With HSE06-D3(BJ)//r2SCAN+rVV10, we obtain for the reaction GeH3CH3(g) → GeH2CH3* + H* (dissociative adsorption; GeH2CH3 goes to the Si rest atom and H to the Si adatom) at an adatom and the nearest rest atom (bare Si and bare Si) on 2×2 adatom structure of clean Si(111) (slab model with a 1.54 nm² lateral cell) (remark: not checked against measurements) a pre-reaction adsorption energy, negative when bound of -0.48 eV and an energy of the product relative to the separated reactants of -2.36 eV. Calculations on the reaction O-AlMe2* + AcOH → O-AlMe(OAc)* + CH4 (co-reactant's ligand exchange; following O-H* + AlMe3 → O-AlMe2* + CH4; the grafted Al is bonded to one O and one OH of the surface) on (101) surface of α-cristobalite SiO₂ with 4.9 Q³ silanols per nm² (simulation box cross-sectional area: 1.63 nm2) with HSE06-D3(BJ)//r2SCAN+rVV10 with a ωB97M-V cluster correction (remark: not checked against measurements; includes a rearrangement of the surface) yield a reactant Ead (negative for exothermic adsorption) of -0.97 eV. Calculations on the reaction AsH3(g) + H* → AsH2* + H2(g) (exchange with a surface group; the two bonds swap partners) at a surface Ge atom on hydrogen-covered germanium (001) 2×1 surface (slab model with a 2.56 nm² lateral cell) with ωB97M-V//r2SCAN+rVV10 with a CCSD(T) cluster correction (remark: not checked against measurements) yield a pre-reaction adsorption energy, negative when bound of -0.27 eV, a ΔE_rxn from the separated reactants to the separated products of -0.50 eV, an energy of reaction from isolated reactants to adsorbed products, before any product desorbs of -0.53 eV and a desorption energy of the volatile product of 0.04 eV. With r2SCAN+rVV10, we obtain for the etch step (*N)3SiF + CH3F(g) → (*N)2SiF2 + *N(CH3) (CH3F breaking the Si-N back bond) on F/NH-terminated a-Si₃N₄ (4.3 F/nm², 4.3 NH/nm²) (reacting Si: initial d(Si-F) = 1.58 Å, d(Si-N) = 1.73, 1.77, 1.80 Å, 1.80 Å bond broken, 1.16 nm² supercell) (remark: not checked against measurements; one patch of a glass that a learned potential made; one site of one small amorphous model; the surface is metastable, as it has a lower form) an initial-state adsorption energy Ead (negative for binding) of -0.40 eV.